Relaxed structures from a DFT study of the aqueous cleavage of the Zr-O bond of Zr(OH)3-OSi(OH)3 (a cluster model of a silicate of Zr) by F⁻; 3 further explicit waters

They can include metastable forms and fragments. Learned potentials proposed many of the starting structures.

The products' complex (1 F, 12 H, 10 O, 1 Si and 1 Zr atoms, charge -1, singlet), relaxed in B3LYP-D4 in a continuum of water:
25
pbc="F F F"
O -3.959 0.856 1.951
Si -2.451 0.499 1.415
O -1.538 0.442 2.772
O -2.472 -0.951 0.655
O -1.948 1.679 0.397
Zr 1.55 -0.511 0.212
O 0.886 -0.487 2.149
O 2.73 -2.161 0.327
O 0.578 1.339 -0.286
F 3.195 0.673 0.402
O 2.151 -0.512 -2.073
O -0.153 -1.479 -0.495
O 0.269 1.203 -2.942
H -4.653 1.014 1.295
H -0.61 0.098 2.622
H -1.615 -1.2 0.188
H 1.182 -1.159 2.781
H 3.691 -2.251 0.277
H 1.081 2.148 -0.113
H 1.494 0.02 -2.597
H 2.201 -1.384 -2.495
H -0.988 1.599 0.102
H -0.295 -1.612 -1.442
H 0.257 1.342 -1.953
H -0.584 0.793 -3.15
